When ZnTl$_{2}$Se$_{2}$ in P$\bar{4}$m2 is calculated with r²SCAN+rVV10, the maximum eigenvalue of the hole effective-mass tensor is 0.45 m_0, the splitting between the top two valence bands at the VBM is 0.71 eV, the smallest vertical gap to the next band up among states near the conduction band edge is 1.30 eV, the minimum splitting between the top two valence bands near the VBM is 0.48 eV, the abs(E$_{c}$↑ − E$_{c}$↓) is 0.00 eV and the splitting between the spin-up and spin-down valence band maxima is 0.00 eV.